Computed values

Ti2Ta2CoAl7 [Imm2], -1% biaxial strain in the (001) plane by SOGGA => DOS within ~0.4 eV of EF 0.586 states/eV per atom, near-EF spin polarization -2.13 %, largest atomic spin magnetic moment 0.474 μ_B
Ta4V6GaSi [P-3m1] by DFT (PBEsol) => DOS within ~0.4 eV of EF 1.005 states/eV per atom
Ag1 Au2 Ta3 Zn6 [Cmmm] by optB86b-vdW => DOS within ~0.4 eV of EF 0.377 states/eV per atom
Co1 W1 [Pmma] by DFT (LDA) => DOS within ~0.4 eV of EF 0.870 states/eV per atom
Ag1 Cu8 Ni1 Pt2 [P2/m] by DFT (LDA) => DOS within ~0.4 eV of EF 0.559 states/eV per atom
O8 Sn1 V3 [P2], (100) biaxial strain, ε = +0.75% by MGGAC => DOS within ~0.4 eV of EF 0.175 states/eV per atom, near-EF spin polarization 99.99 %, largest atomic spin magnetic moment 1.153 μ_B
Nb2 O7 V2 [C2/m] by DFT (PBEsol) => DOS within ~0.4 eV of EF 0.553 states/eV per atom, near-EF spin polarization 58.61 %, largest atomic spin magnetic moment 1.945 μ_B
Cu9AuSn2 [P4/mmm] by DFT (r2SCAN) => DOS within ~0.4 eV of EF 0.282 states/eV per atom, Hill-averaged shear modulus GH 48.90 GPa, Young's modulus E in the Hill approximation 131.0 GPa, C11 183.7 GPa, C12 102.0 GPa, C13 120.9 GPa
C4 Ge2 Pb3 Sn3 [Pmm2] by hybrid DFT (HSE06) => DOS within ~0.4 eV of EF 0.096 states/eV per atom
InSb2Al2P5 [C2221] by vdW-DF-C09 => DOS within ~0.4 eV of EF 0.383 states/eV per atom
T′-type La326, (001) biaxial strain, ε = -1.2% by GAM => DOS within ~0.4 eV of EF 0.512 states/eV per atom
Co3Sn4 [C2/m], spins alternating (010) planes by DFT (PBEsol) => DOS within ~0.4 eV of EF 0.994 states/eV per atom, largest atomic spin magnetic moment 0.000 μ_B, energy relative to the ferromagnetically initialized state 1.95 meV per Co atom